We ran PBE on Ag$_2$AlGaSe$_4$ (space group #40) and found that its relative energy vs. I$\bar{4}$ ordering is 73.77 meV atom⁻¹. When AlCuSe$_4$Si (space group #40) is calculated with PBEsol (remark: doubtful: it includes the strain energy of another functional's geometry), the relative energy vs. I$\bar{4}$ ordering is 136.6 meV atom⁻¹. When Mg$_2$N$_4$SiSn (space group #121) is calculated with LDA, the relative energy vs. I$\bar{4}$ ordering is 35.48 meV atom⁻¹. We ran GFN1-xTB (tight binding) on In2GaAlN4 (space group I-42m) and found that its relative energy vs. I$\bar{4}$ ordering is 17.02 meV atom⁻¹. When CdIn$_2$S$_4$ (space group #39) is calculated with PBEsol, the relative energy vs. I$\bar{4}$ ordering is 13.65 meV atom⁻¹. When AsIn$_4$PSb$_2$ (space group #40) is calculated with LDA, the relative energy vs. I$\bar{4}$ ordering is 7.921 meV atom⁻¹. We ran PBEsol on In$_2$S$_4$Zn (space group #39) and found that its relative energy vs. I$\bar{4}$ ordering is 11.04 meV atom⁻¹. We ran r2SCAN on Ga$_2$HgS$_4$ (space group #39) and found that its relative energy vs. I$\bar{4}$ ordering is 26.54 meV atom⁻¹. When AuGaGeTe4 (space group Ama2) is calculated with PBEsol (remark: doubtful: it includes the strain energy of another functional's geometry), the relative energy vs. I$\bar{4}$ ordering is 75.86 meV atom⁻¹. We ran LAK on BaSrHfSnO6 (space group P4/n) (remark: doubtful: it includes the strain energy of another functional's geometry) and found that its relative energy vs. I$\bar{4}$ ordering is -3.058 meV atom⁻¹. When AgCuIn2Se4 (space group Aem2) is calculated with PBEsol+D3(BJ) (remark: doubtful: it includes the strain energy of another functional's geometry), the relative energy vs. I$\bar{4}$ ordering is 30.07 meV atom⁻¹.